{"compound": "monoclinic BaSrCa2Te4", "space_group": "P2/m", "system": "(111) face, top layer BaSrCa2Te4, then BaSrCa2Te4, from the bulk band edges", "method": "DFT-HSE06", "conduction band minimum below the vacuum level [eV]": 2.55}
{"compound": "hexagonal BeO", "space_group": "P63/m", "system": "(0001) face, top layer BeO, then BeO, from the bulk band edges", "method": "DFT-r2SCAN", "conduction band minimum below the vacuum level [eV]": 0.63, "expt.": "BeO (P63mc): electron affinity 1.5 eV"}
{"compound": "orthorhombic RbLi6(BO3)2F", "space_group": "Pnma", "system": "(010) face, top layer Li, then O, from the bulk band edges", "method": "DFT-r2SCAN", "conduction band minimum below the vacuum level [eV]": 0.09}
{"compound": "Rb2Mn(SO4)2·6H2O", "space_group": "P21/c", "system": "(001) surface, ending in H (out of OH2) over half a plane of H, OH (out of OH2) and 2 O, from the bulk band edges", "method": "r2SCAN+U", "conduction band minimum below the vacuum level [eV]": 1.26}
{"compound": "Sr3CaMnO6", "space_group": "R-3c", "system": "(01-12) surface, ending in half a plane of SrCa over O, from the bulk band edges", "method": "DFT-HSE06", "conduction band minimum below the vacuum level [eV]": -0.81}
{"compound": "hexagonal Ba5As3", "space_group": "P63/mcm", "system": "(10-11) face, top layer Ba, then As, from the bulk band edges", "method": "r2SCAN+rVV10", "conduction band minimum below the vacuum level [eV]": 2.44}
{"compound": "Sc2WO6", "space_group": "P42/mnm", "system": "(110) surface, ending in O over 2 O, from the bulk band edges", "method": "DFT-HSE06", "conduction band minimum below the vacuum level [eV]": 4.36}
{"compound": "monoclinic Na2Zn(OH)4", "space_group": "P21/c", "system": "(001) face, top layer H (out of OH), then O, H, Na, O (out of OH) and Zn, from the bulk band edges", "method": "DFT-r2SCAN", "conduction band minimum below the vacuum level [eV]": 1.45}